PbSrTi2O6 (space group Fm-3m) was studied in PBEsol0, where its theoretical direct band gap equals 4.124 eV. Within DFT (PBEsol), AlInCu2O4 (space group P-3m1) is found to have a V/N of 12 Å³/atom. Al2SeS (space group P-6m2) (in the Ga2SeS lattice) was studied in GW (G0W0 from PBE), where its theoretical direct band gap equals 3.224 eV. Within r2SCAN+D3(BJ), LiOH (space group P4/nmm) (-1.6% uniaxial strain parallel to [110]) is found to have a strain energy per atom of 0.563 meV/atom and an applied uniaxial stress (σ > 0 for tension) of -1.353 GPa. Within PBE+rVV10L, InAlYN3 (space group P3m1) is found to have a theoretical energy gap of 1.6 eV. Within DFT (PBEsol), Hg6SeTe5 (space group P3m1) (remark: doubtful) is found to have a c of 22.34 angstrom. Within HSE06@PBE, Nb2LiKO6 (space group R32) (pressurized to 6 GPa) is found to have a theoretical direct band gap of 3.963 eV. Within TPSS, Ta5MoC3N3 (space group P3m1) (+2% uniaxial strain along [11-20]) is found to have a density of states N(E) averaged over approximately E_F ± 0.4 eV of 0.358 states/eV per atom. wurtzite AlP (space group P63mc) was studied in PBE+D4, where its hole eff. mass (directional harmonic avg.) equals 0.446 m_e, its Hill-averaged shear modulus G_H equals 47.20 GPa, its polycrystalline Young's modulus (Hill) equals 120.0 GPa, its C11 equals 157.2 GPa and its C12 equals 60.38 GPa. Within optB88-vdW, SbFeO2S (space group Pmm2) is found to have a magnetic moment per atom of 0.6 μB/atom. InScCdO4 (space group R3m) (-1.5% uniaxial strain parallel to [0001]) was studied in r2SCAN meta-GGA, where its hole eff. mass (directional harmonic avg.) equals 2.328 m_e. Within DFT (PBEsol), AlScO3 (space group P6_3/mmc) is found to have a Debye temperature from elastic constants of 794.1 K. Nb2HfO6 (space group C222) was studied in MACE-MPA-0 (machine-learned potential), where its Hill-averaged shear modulus G_H equals 10.20 GPa and its polycrystalline Young's modulus (Hill) equals 28.65 GPa. Ni8Ge3Si (space group Imm2) (at 3 GPa) was studied in DFT (PBEsol), where its lattice parameter a equals 3.930 angstrom, its b equals 9.924 angstrom, its c equals 6.816 angstrom, its mass density equals 8.940 g cm⁻³, its mean nearest-neighbour distance equals 2.329 angstrom and its minimum first-shell distance around Ni equals 2.240 angstrom. Within DFT (PBE), MoW3Se5Te3 (space group P3m1) (under biaxial strain of -0.5% in the (0001) plane) is found to have a theoretical energy gap of 0.2 eV. Within DFT (PBEsol), PdTa3Si4 (space group Pm) is found to have an average Pd-site bond length (3 nearest neighbors) of 2.385 angstrom. Ge3Si3N8 (space group P-6) was studied in DFT (PBE), where its theoretical energy gap equals 3.3 eV. Within SevenNet-l3i5 (machine-learned potential), Al2Hf3Ba3C2 (space group P-4m2) (remark: doubtful: it relaxed to a cell whose proportions differ from the given one's by over 8%) is found to have a ΔE_f of 0.3 eV atom⁻¹. Within PBE+D3(BJ), SnVS3Se (space group P3m1) (strained +2.4% in shear between [11-20] and [1-100]) (remark: doubtful: the average over energy may be far from the value at the Fermi level itself, and can even change the other way) is found to have a density of states N(E) averaged over approximately E_F ± 0.2 eV of 0.261 states/eV per atom. Ge2SSe (space group R-3m) was studied in DFT-LDA, where its lowest zone-centre optic mode frequency (negative when imaginary) equals -69.53 1/cm. Within SevenNet-l3i5 (machine-learned potential), AgCuAl4 (space group P4/mmm) is found to have a C44 of 31.43 GPa, a Poisson's ratio (Voigt–Reuss–Hill average) of 0.357, an aggregate compressional wave velocity V_P of 5.280 km/s, a transverse sound velocity v_t of the polycrystalline aggregate of 2.487 km/s and a Debye temperature from elastic constants of 318.6 K. Within PBE+U, BaNi2Hf2O8 (space group R-3) is found to have a ΔE_f of -2.4 eV atom⁻¹. Within PET-OMat-S (machine-learned potential), Ni7Si4 (space group P-6m2) is found to have a bulk modulus B_0 of 191 GPa. A sheet of WSSe (+2% biaxial strain in its plane) was studied in GFN1-xTB (tight binding), where its electron effective mass m* equals 0.40 m_e. LuInN2 (space group P4/mmm) was studied in DFT (PBE), where its mass density equals 9.921 g cm⁻³, its mean nearest-neighbour distance equals 2.368 angstrom, its lattice parameter a equals 3.348 angstrom, its c equals 4.744 angstrom and its average Lu-site bond length (6 nearest neighbors) equals 2.369 angstrom. RhCu (space group Pm-3m) (at 12 GPa) was studied in TPSS, where its density of states N(E) averaged over approximately E_F ± 0.2 eV equals 1.912 states/eV per atom and its mean Fermi speed equals 2.784 10⁵ m/s. Within r2SCAN+rVV10, PtTaGe (space group P4/nmm) is found to have a density of states N(E) averaged over approximately E_F ± 0.2 eV of 0.642 states/eV per atom. Zr2BaO5 (space group C2/m) was studied in HSE06 hybrid DFT, where its theoretical energy gap equals 4.6 eV. Within r2SCAN meta-GGA, La2LuAlO6 (space group C2/m) (-1.6% uniaxial strain along [001]) is found to have a V/N of 13 Å³/atom. Within PET-OMat-S (machine-learned potential), Ti3C2Si MAX phase (+0.5% uniaxial strain parallel to [1-100]) is found to have a strain energy per atom of 0.280 meV/atom and an applied uniaxial stress (σ > 0 for tension) of 1.461 GPa. GaInPSb (space group Pmm2) (in the InGaAsSb lattice) was studied in DFT (PBE) (remark: without LO-TO splitting), where its top zone-centre optical mode equals 268 1/cm. Mg3Hg2S4Se (space group R3m) was studied in WC, where its hole eff. mass (directional harmonic avg.) equals 0.227 m_e.